First-principles data

CoMo₄P in I422, tetragonal
functional: HISS
density of electronic states g(E) within roughly 0.2 eV on either side of the Fermi level: 0.512 states/eV per atom

FeB-type SiZr
functional: HSEsol
density of electronic states g(E) within roughly 0.2 eV on either side of the Fermi level: 0.187 states/eV per atom

AlZn₄ in C2/m, monoclinic
functional: HSE
density of electronic states g(E) within roughly 0.2 eV on either side of the Fermi level: 0.259 states/eV per atom

CaLiNi₂Zn₂ in P-3m1, trigonal
functional: DFT-LDA
density of electronic states g(E) within roughly 0.2 eV on either side of the Fermi level: 0.473 states/eV per atom

MgSn2HgTe4 in P2/m
functional: rVV10
density of electronic states g(E) within roughly 0.2 eV on either side of the Fermi level: 0.301 states/eV per atom

NbNi2Si2 in I4/mmm
functional: OFR2
density of electronic states g(E) within roughly 0.2 eV on either side of the Fermi level: 0.589 states/eV per atom

Nb3V2Cr in Cmmm, +3.6% biaxial strain in the (001) plane
functional: rMS-RPBEl
remark: doubtful: it relaxed to a cell whose proportions differ from the given one's by over 8%
density of electronic states g(E) within roughly 0.2 eV on either side of the Fermi level: 1.419 states/eV per atom
strain energy: 28.15 meV/atom
avg. in-plane stress (+ = tension): 8.229 GPa

CuNiTi₄ in P4/mmm, tetragonal
functional: HISS
density of electronic states g(E) within roughly 0.2 eV on either side of the Fermi level: 0.460 states/eV per atom

AlO₆Sr₂Zr in Fm-3m, cubic
functional: GGA-PBEsol
density of electronic states g(E) within roughly 0.2 eV on either side of the Fermi level: 0.459 states/eV per atom
G_Hill: 87.85 GPa
E_Hill: 223.3 GPa
elastic stiffness c11: 299.7 GPa
elastic stiffness c12: 93.49 GPa
elastic stiffness c44: 78.94 GPa

MoN₅Ta₂W₂ in P3m1, trigonal, +0.8% uniaxial strain along [0001]
functional: MS-PBEl
density of electronic states g(E) within roughly 0.2 eV on either side of the Fermi level: 0.420 states/eV per atom
strain energy: 1.295 meV/atom
applied uniaxial stress (σ > 0 for tension): 4.265 GPa

VTaGe4 in C2/m, at 5 GPa
functional: optB88-vdW
density of electronic states g(E) within roughly 0.2 eV on either side of the Fermi level: 0.381 states/eV per atom

AuInSe₂ in R-3m, rhombohedral
functional: DFT-LDA
density of electronic states g(E) within roughly 0.2 eV on either side of the Fermi level: 0.127 states/eV per atom

Cd₂Y in Fd-3m, cubic, on the lattice of Mg2Y
functional: MS2
density of electronic states g(E) within roughly 0.2 eV on either side of the Fermi level: 0.951 states/eV per atom

TaRu5Si4 in P4/mmm
functional: r²SCAN
remark: doubtful
density of electronic states g(E) within roughly 0.2 eV on either side of the Fermi level: 0.304 states/eV per atom

CGe₂Si in Pmm2, orthorhombic, +3% biaxial strain in the (001) plane
functional: optPBE-vdW
density of electronic states g(E) within roughly 0.2 eV on either side of the Fermi level: 0.226 states/eV per atom
Fermi-surface average of v_F: 8.275 10⁵ m/s

B₂CrV in Amm2, orthorhombic
functional: r²SCAN+rVV10
density of electronic states g(E) within roughly 0.2 eV on either side of the Fermi level: 0.517 states/eV per atom
Fermi-surface average of v_F: 3.686 10⁵ m/s